DFT results

## Cs₂CoC₂O₆ (Fdd2)
PBE+U results
largest single-site spin moment (m_max): 2.680 Bohr magnetons